Computed values

compound & space group & method & electronic density of states at the Fermi level N(EF) [per eV per atom] \\
\hline
BaAg₇F₁₂ & Im3̄ & r2SCAN & 0.46 \\
SrYMg6 & Amm2 & r2SCAN & 0.72 \\
Sc11Ag4In9 & Cmmm & r2SCAN & 0.58 \\
ScMg3 & P4/mmm & r2SCAN & 0.71 \\
Ti4AuInN2 & P-6m2 & r2SCAN & 0.55 \\
YHfPt₄Ga₂ & P6̄m2 & r2SCAN & 0.43 \\
Mo₂NiPt & Pmmn & r2SCAN & 0.78 \\
Sr₃Mg₂Pd₄ & C2/m & r2SCAN & 0.46 \\
YMn₂Ga₂C & P4/mmm & r2SCAN & 0.33 \\
CeAuSn & P6₃/mmc & r2SCAN & 0.24 \\
MnCo₅Pt₆ & P2/m & r2SCAN & 0.61 \\
CaLaRu₂Si₂ & P4mm & r2SCAN & 0.58 \\
La₂BiN & P4/nmm & r2SCAN+rVV10 & 0.063 \\
Mg₂Zr & I4/mmm & r2SCAN & 0.35 \\
K₃CrS₄ & Fmm2 & r2SCAN+rVV10 & 0.59 \\
Ni₂GeP & Pbcm & r2SCAN & 0.48 \\
MnSbS₂ & R3̄m & r2SCAN & 0.47 \\
TaNb₅Pt₂ & P4̄m2 & r2SCAN & 1.21 \\
CaZnGe₂ & P2₁/m & r2SCAN & 0.20 \\
La₃Pt₄P₄ & Immm & r2SCAN & 0.33 \\
ZrTiPt₆ & P4/mmm & r2SCAN & 0.16 \\
Ti4MoMn5 & P4/mmm & r2SCAN & 0.58 \\
CrAg₇ & Fm3̄m & r2SCAN & 0.26 \\
MgRhIrIn & F4̄3m & r2SCAN & 0.29 \\
Ho₅Au₂Sb & I4/mcm & r2SCAN & 0.75 \\
HfNiGe & Pnma & r2SCAN & 0.12 \\
NiIr₂Zn & Cm & r2SCAN & 0.62 \\
NbVPt₆ & P4/mmm & r2SCAN & 0.46 \\
La₆Rh₂O & P2₁/c & r2SCAN & 0.81 \\
Mg₅Zr & C2/m & r2SCAN & 0.47 \\
La₃Mg₇Sn₄ & C2/m & r2SCAN & 0.29 \\
TaMnAl & Imma & r2SCAN & 0.25 \\